Compound, Symmetry, Case, measured, Functional, Remark, Result
CrN, I4/mmm, -, "CrN (orthorhombic, Pnma): ordered moment 2.4 μB (for Cr)", r2SCAN, -, maximum local spin moment 2.656 μB
MnFe2Ni5, C222, -, -, LDA, -, magnetic moment per atom 1.37 μ_B/atom
Mn2GaAlSn2, P4mm, ferromagnetically ordered, -, PBE, -, density of states within about 0.4 eV of the Fermi energy 0.558 states/eV per atom; degree of spin polarisation around EF -0.66 %; maximum local spin moment 2.407 μB
Pb2TiReO6, Fm-3m, -, -, r2SCAN, -, density of states within about 0.2 eV of the Fermi energy 0.446 states/eV per atom
NaOH, Pbcm, -, -, SevenNet-l3i5+D3(BJ) (machine-learned potential), -, energy relative to the Cmcm phase -5.83 meV per atom
GeSSe, -, "sheet, +1.2% uniaxial strain in its plane, at right angles to a shortest lattice vector", -, HSE06, doubtful, IP 6.19 eV
HfTiNi2Sn2, Pmn21, +3% biaxial strain in the (100) plane, -, PET-MAD-S 1.6 (machine-learned potential), without LO-TO splitting, highest optical phonon frequency at Γ 238 1/cm
HfZr2TiO8, C222, "-3% biaxial strain parallel to (001), zero out-of-plane strain", -, GW (G₀W₀@PBE), -, computed Eg 4.91 eV
Fe3Co3Ni2, Pmmm, -, -, optB88-vdW, -, formation energy per atom -0.02 eV atom⁻¹
YGaAl2O6, R32, biaxially strained by +1% in the (0001) plane, -, PBE, -, a-axis length 5.218 angstrom; c-axis length 27.37 angstrom; crystal density 4.764 g/cm3; average distance from each atom to its closest neighbor 1.965 angstrom; minimum first-shell distance around O 1.901 angstrom; maximum distance from O to its first-shell neighbors 2.416 angstrom
Ti4Co7Ge6, Im-3m, under 6 GPa, -, PET-OMat-S (machine-learned potential), -, mean atomic volume 12.8 Å^3/atom
Li4NaF5, I4/mmm, -, -, SevenNet-l3i5 (machine-learned potential), -, bulk modulus B0 55 GPa
CdZnS2, P3m1, +1.5% biaxial strain in the (11-20) plane, -, PBEsol, -, computed minimum direct band gap 1.142 eV
NaAuTe, P63/mmc, -, -, PET-OMat-S (machine-learned potential), without LO-TO splitting, highest optical phonon frequency at Γ 134 1/cm
PbMoS4, Cmmm, -, -, r2SCAN, -, computed Eg 0.00 eV
SrSnBi2, I4/mmm, -, -, LDA (VWN), -, density of states within about 0.2 eV of the Fermi energy 0.598 states/eV per atom
SnSi4C2Ge3, Cm, -, -, PET-OMat-S (machine-learned potential), -, lowest zone-center optical phonon frequency (negative if imaginary) 60.10 1/cm
Hf2ZrMoN4, P4mm, -, -, r2SCAN, -, density of states within about 0.2 eV of the Fermi energy 0.405 states/eV per atom
Sn4S5Se3, Cm, +3% uniaxial strain along [010], -, PBE+D3(BJ), -, a-axis length 24.13 angstrom; cell length b 3.846 angstrom; c-axis length 6.417 angstrom; crystal density 5.048 g/cm3; average distance from each atom to its closest neighbor 2.606 angstrom; minimum first-shell distance around Sn 2.571 angstrom
MoTaS2Se2, P-6m2, -, -, PBE+D3(BJ), -, crystal density 7.183 g/cm3; average distance from each atom to its closest neighbor 2.500 angstrom; a-axis length 3.285 angstrom; c-axis length 12.35 angstrom; mean distance between the tantalum site and the 6 closest atoms 2.569 angstrom
CaSnO3, R3m, -, -, GW (G₀W₀@PBE), -, computed minimum direct band gap 4.581 eV
Si3C2Ge, Cm, -, -, PBE, -, density of states within about 0.4 eV of the Fermi energy 0.168 states/eV per atom
Mn3AlC, Pm-3m, "-2.4% strain along the [110] axis, no transverse cell relaxation", -, MACE-MPA-0 (machine-learned potential), -, strain energy 6.005 meV per atom; applied uniaxial stress (σ > 0 for tension) -7.166 GPa
YCoGa9, P6_3/mmc, -, -, PBE, -, magnetic moment per atom 0.00 μ_B/atom
La2ScAlO6, Fm-3m, on the lattice of La2FeAlO6, -, RPBE, -, computed minimum direct band gap 3.464 eV
NbIrCo2, P4/mmm, -, -, LDA, -, density of states within about 0.2 eV of the Fermi energy 0.824 states/eV per atom; ⟨vF⟩ 3.274 10⁵ m/s
Fe5Si3, P63/mcm, -, "formation enthalpy -245 kJ/mol, or -0.317 eV/atom (298 K)", PET-OMat-S (machine-learned potential), -, formation energy per atom -0.38 eV atom⁻¹
Cr2TiS4, C2/m, uniaxial strain ∥ [001]: +2%, -, PBEsol, -, mean atomic volume 16.1 Å^3/atom
cubic Ba2BiTaO6, Fm-3m, -, -, r2SCAN+D3(BJ)-ATM, -, formation energy per atom -2.79 eV atom⁻¹
Co3PdNi2, P3m1, -, -, PBEsol, -, a-axis length 2.529 angstrom; c-axis length 12.20 angstrom; crystal density 9.850 g/cm3; average distance from each atom to its closest neighbor 2.440 angstrom
As2Te2Se, R3m, -, -, PBE+D3(BJ), -, Hill shear modulus 31.00 GPa; Hill-averaged Young's modulus 77.42 GPa; elastic constant C11 104.5 GPa; elastic constant C12 30.71 GPa; elastic constant C13 35.80 GPa
Ru2SiO, P-6m2, -, -, PBE, doubtful: it includes the strain energy of another functional's geometry, formation energy per atom -0.17 eV atom⁻¹